DFT results

[PBEsol] Heusler MnCo₂Si(110) surface, 3.9 Å thick: work function Φ = 4.7 eV
[PBEsol] FeCo₂Ni₂(100) surface [C2/m], 3.5 Å thick: mean NN distance = 2.348 angstrom, slab thickness between the outermost nuclei = 2.594 angstrom, shortest interatomic distance d_min = 2.336 angstrom
[PBEsol] Ta₂Si [I4/mcm], neutral Ta vacancy (V_Ta), 24-atom supercell: density of states N(E) averaged over approximately E_F ± 0.4 eV = 0.581 states/eV per atom
[PBE] Hf₅NbN₆ [C2/m]: density of states N(E) averaged over approximately E_F ± 0.4 eV = 0.309 states/eV per atom